DFT (r2SCAN) predicts that GdPt$_3$B (P4mm) has a volume of 16.0 Å³/atom.
DFT-PBEsol gives rock-salt LiH a density of 0.84 g/cm³. In the lab, it shows a density of 0.78 g/cm³ (relative density).
hybrid DFT (HSE06) predicts that Ba$_4$Sr$_2$Ta$_2$O$_{11}$ (I4/m) has a volume of 16.6 Å³/atom.
DFT-PBE predicts that Cs$_3$PdSn$_3$Bi (P2$_1$/m) has an energy of formation of -0.38 eV/atom.
DFT (r2SCAN) gives LiNiCuAl (F-43m) a net moment of 0.00 μB/atom.
DFT (r2SCAN) predicts that HgV$_4$O$_8$ (I4/m) has a net moment of 0.35 μB/atom.
DFT-PBE gives Na$_{12}$Zn$_4$As$_3$ (R3m) an energy of formation of -0.25 eV/atom.
DFT (r2SCAN) predicts that BaC$_6$ (R$\bar{3}$m) has an energy of formation of -0.14 eV/atom.
r2SCAN+rVV10 gives defect chalcopyrite CdAl$_2$S$_4$ a density of 3.13 g/cm³, an energy above competing phases of -29 meV/atom and a cohesive energy of 4.17 eV/atom. Experimentally, CdAl2S4 (I-4) has a density of 3.06 g/cm³ (thiogallate).
DFT (r2SCAN) predicts that AcOCl (P4/nmm) has an energy of formation of -3.52 eV/atom.
DFT-PBE predicts that Cs$_2$Te (Pnma) (spin-restricted) has a theoretical least direct gap of 1.76 eV. In experiments on Cs2Te (Pnma), the band gap is 3.3 eV.
PBEsol+DMFT at 600 K, paramagnetic predicts that Li2CoSiO4 (Pmn21) (double counting: following, kelvin: 600) has a paramagnet's largest lasting local moment along one axis by DMFT of 2.9 μB and a largest instantaneous local moment along one axis by DMFT of 2.89 μB.
r2SCAN+rVV10 predicts that TlPaSe$_3$ (Pm$\bar{3}$m) has a shear modulus of 25 GPa and a Young's modulus of 66 GPa.
DFT-PBE gives FeCoP (F-43m) a density of 6.31 g/cm³, an energy above competing phases of 302 meV/atom, a cohesive energy of 4.73 eV/atom and a states at Fermi level of 0.62 per eV per atom.
DFT-PBE predicts that NaCoF$_3$ (Cc) has a net moment of 0.00 μB/atom.
DFT (r2SCAN) predicts that CsNiMnF$_6$ (Imma) has a theoretical band gap of 1.05 eV.
r2SCAN+rVV10 predicts that CuSiB$_6$ (R$\bar{3}$m) has an energy of formation of 0.10 eV/atom.
an independent-particle absorption spectrum with spin-orbit coupling (PBE, with HSE06's shift) predicts that Mg$_3$Be$_2$Te$_5$ (Cmc2$_1$) (gap: HSE06, wavelength: 589, thickness: 500) has a Abbe number with spin-orbit coupling of 12.5.
r2SCAN+U gives Mn5H2F8 (Pmn21) an energy of formation of -2.34 eV/atom.
r2SCAN+U gives Co$_3$F$_8$ (Cmmm) a theoretical band gap of 1.07 eV.
r2SCAN+U predicts that Cs$_9$Mn$_2$O$_2$F$_9$ (I4/mmm) has an energy of formation of -2.67 eV/atom.
r2SCAN+rVV10 gives IrSBr5 (C2) a volume of 31.2 Å³/atom.
a study of an altermagnet's splitting in HSE06 (with r2SCAN+U's k-mesh correction) predicts that CaMnO$_2$ (C2/c) (remark: from a coarse k-mesh) has a mean altermagnetic splitting in HSE06 of 0.029 eV.
hybrid DFT (HSE06) gives KPdAlBr$_6$ (P2$_1$/m) a theoretical least direct gap of 2.35 eV.